RaHfS3 (P6_3/mmc)
functional: HSE06
calculated VBM–CBM gap: 0.99 eV

CaAl2Si2O8 (P-4n2), element: Ca
functional: a learned potential, harmonic, on a structure that the potential relaxed and DFT didn't
minimum optical mode frequency at Γ from a machine-learning force field (MLFF, imaginary modes negative): -84 cm^-1
highest Γ-point phonon frequency without LO-TO splitting (machine-learning potential): 1095 cm^-1
phonon ω_min over cell-doubling q (ML potential, < 0 if imaginary): -70 cm^-1
most negative phonon frequency (MLIP, 0 if no imaginary modes): -84 cm^-1
MLIP maximum phonon frequency: 1125 cm^-1

Na2AgBi (Cmcm), temperature: 600, doping: 19
functional: scattering in proportion to the density of states in r²SCAN with spin-orbit coupling
thermopower at n = 10¹⁹ cm⁻³ and T = 600 K with a scattering rate proportional to the density of states: -197 μV K⁻¹
thermopower at 600 K for 10¹⁹ cm⁻³ hole doping with a scattering rate proportional to the density of states: 321 μV K⁻¹

Li2FeInO4 (Pm)
functional: r²SCAN+U
cell volume per atom: 11.8 Å³ per atom